Simulation summary

crystal; symmetry; functional; result
ZnYPO; R-3m; r2SCAN meta-GGA; "avg. Bader charge (Y) 2.13 e; avg. Bader charge (Zn) 0.65 e; avg. Bader charge (P) -1.33 e; avg. Bader charge (O) -1.45 e"
PtNi3Fe; P-1; r2SCAN meta-GGA; "avg. Bader charge (Fe) 0.56 e; avg. Bader charge (Ni) 0.06 e; avg. Bader charge (Pt) -0.74 e"
Rb2HgI2Cl2; P21/m; r2SCAN+rVV10; "avg. Bader charge (Rb) 0.85 e; avg. Bader charge (Hg) 0.55 e; avg. Bader charge (I) -0.42 e; avg. Bader charge (Cl) -0.71 e"
GaRh4V3; P21; r2SCAN meta-GGA; "avg. Bader charge (V) 1.14 e; avg. Bader charge (Rh) -0.95 e; avg. Bader charge (Ga) 0.37 e"